Simulation summary

amorphous 4:2:3 indium-gallium-zinc oxide, In atom (bonded to 6 O; 3.59 Å from the defect) at an O vacancy (charge +2; the missing O was bonded to 1 In, 1 Ga and 1 Zn; nearest metals Zn at 2.0 Å, Ga at 2.5 Å, In at 2.5 Å, Zn at 3.2 Å and Ga at 3.6 Å) by r²SCAN (remark: not checked against measurements; a learned potential made the glass; without the cell's charged background, about 0.2 eV higher per unit of positive charge; with the core hole its sign may differ) → In 1s binding energy shift without final-state effects, relative to the In average in the defect-free film 0.26 eV, initial-state In 1s core-level shift (CLS) from the same atom's binding energy in the pristine structure 0.26 eV
amorphous Al2O3 with 7.2 OH per nm², reaction O-H* + Ru(C6H6)(chd) → O-Ru(chd)(C6H6·H)* (Ru(C6H6)(chd) = (benzene)(1,3-cyclohexadiene)ruthenium), 1.11 nm² cell by optB88-vdW//r²SCAN+rVV10 (remark: not checked against measurements; one patch of a glass that a learned potential made; the slab has a lower form) → reaction energy with the products still adsorbed and the surface annealed, referenced to the separated reactants -0.40 eV
Si₀.₅Ge₀.₅(100)-(2×1) with its dimer atoms each bearing one H, etch step (*Ge)2(*SiH)GeH + H(g) → (*Ge)2GeH2 + *SiH• (H• breaking the Ge-Si dimer bond, from the Ge side), 1.22 nm² surface cell by r²SCAN+rVV10 (remark: one random arrangement of the alloy) → length of the newly formed Ge-H bond in the product 1.54 Å
reaction WCl₃(NH₂)(g) + e⁻ → WCl₂(NH₂)⁺(g) + Cl(g) + 2e⁻ by PBE0-D3(BJ)//ωB97X-D3(BJ) (remark: not checked against measurements; a ground state's spin is unsure) → thermodynamic threshold energy at 0 K 11.40 eV